α-TeI (space group P-1) / DFT (r2SCAN) / r2SCAN E_g w/o SOC: 0.96 eV; vs experiment: optical gap 1.32 eV (α, optical)
C18H42B20 (space group #2) / DFT (r2SCAN) / r2SCAN E_g w/o SOC: 4.87 eV
Zr3Pd3Bi4 (space group #220) / DFT (r2SCAN) / r2SCAN E_g w/o SOC: 0.65 eV
K2(NO2)(NO3) (space group #1) / DFT (r2SCAN) / r2SCAN E_g w/o SOC: 2.90 eV
CsRb3K2I6 (space group #12) / DFT (r2SCAN) / r2SCAN E_g w/o SOC: 4.54 eV
AcMgTcO6 (space group #149) / DFT (r2SCAN) / r2SCAN E_g w/o SOC: 1.45 eV
CuIn5Se8 (space group #5) / DFT (r2SCAN) / r2SCAN E_g w/o SOC: 0.41 eV; vs experiment: CuIn5Se8 (phase not stated): band gap 1.32 eV (ordered vacancy compound)
C11H16N2O5S (space group #2) / DFT (r2SCAN) / r2SCAN E_g w/o SOC: 2.14 eV
Pb2RuO5 (space group I4mm) / DFT (r2SCAN) / r2SCAN E_g w/o SOC: 1.05 eV
Nowotny chimney-ladder Tc4Si7 / DFT (r2SCAN) / r2SCAN E_g w/o SOC: 1.18 eV
Rb2CeSnS4 (space group P2/m) / DFT (r2SCAN) / r2SCAN E_g w/o SOC: 0.28 eV
Mo3Te2Se4 (space group #156) / DFT (r2SCAN) / r2SCAN E_g w/o SOC: 0.60 eV